First-principles data

r2SCAN+rVV10 on rescaled rev-vdW-DF2 geometries run on subsurface N (interstitial) at stepped Mo(321), least strongly bound atom of the N adlayer (10.8 nm⁻², 6 per cell), lowest-energy site at a depth of 2.15 to 4.3 Å, other adatoms remaining on the surface (remark: the same calculation in rev-vdW-DF2 missed its lab check on pure metals; a whole plane shifted sideways, so it may depend on the slab's size) finished: energy relative to adsorbed N = 1.28 eV
r2SCAN+rVV10 on rescaled rev-vdW-DF2 geometries run on interstitial N in the subsurface region of the Mo/Si-terminated tetragonal MoSi2(110) surface, weakest-bound N at 5.6 atoms/nm² (3/cell), most stable subsurface site at depth ≤ 2.15 Å, others still adsorbed (remark: the same calculation in rev-vdW-DF2 missed its lab check on pure metals; metastable, as a structure with another adatom moved lies lower) finished: energy relative to adsorbed N = 1.17 eV
r2SCAN+rVV10 on rescaled rev-vdW-DF2 geometries run on subsurface N (interstitial) at stepped Rh(211), weakest-bound N at 5.6 atoms/nm² (4/cell), most stable subsurface site at depth ≤ 2.15 Å, others still adsorbed (remark: the same calculation in rev-vdW-DF2 missed its lab check on pure metals; the slab may have a lower magnetic state; reference state: metastable, as a structure with two adatoms bonded lies lower) finished: energy relative to adsorbed N = 0.76 eV
BEEF-vdW on rescaled rev-vdW-DF2 geometries run on interstitial N atom beneath the NiAl(100) surface with Al termination, weakest-bound N at 4.5 atoms/nm² (3/cell), most stable subsurface site at depth ≤ 2.15 Å, others still adsorbed (remark: the same calculation in rev-vdW-DF2 missed its lab check on pure metals) finished: energy relative to adsorbed N = 1.89 eV
rev-vdW-DF2 run on N in a subsurface interstitial site below the mixed Si–Ti terminated (131) face of C54-phase TiSi2, axes a < b < c, the most weakly bound atom of an adsorbed layer of 9.5 N atoms/nm² (7 per cell), with the others left on the surface, most stable site up to 2.15 Å deep (remark: this method missed its lab check on pure metals; the layer reconstructs the surface, and other reconstructions may be lower) finished: energy relative to adsorbed N = -0.37 eV
rev-vdW-DF2 run on N absorbed interstitially just beneath the TiSi(210) surface with Si/Ti termination, axes b < c < a, the most weakly bound atom of an adsorbed layer of 5.1 N atoms/nm² (5 per cell), with the others left on the surface, most stable site up to 2.15 Å deep (remark: this method missed its lab check on pure metals) finished: energy relative to adsorbed N = 0.29 eV
BEEF-vdW on rescaled rev-vdW-DF2 geometries run on subsurface N (interstitial) at stepped Ru(10-15), least strongly bound atom of the N adlayer (4.9 nm⁻², 5 per cell), lowest-energy site at a depth of 2.15 to 4.3 Å, other adatoms remaining on the surface (remark: the same calculation in rev-vdW-DF2 missed its lab check on pure metals) finished: energy relative to adsorbed N = 2.53 eV